DFT results

Hf5TiPdSb (space group Pmm2, orthorhombic); DFT (r2SCAN); volume 20 Å³ per atom
9R-BaRuO3, Bi-for-Ba substitution (site 2 of 2), 1/6 substitution; r²SCAN+SOC; average DOS within approximately ±0.4 eV of the Fermi level 0.525 states/eV per atom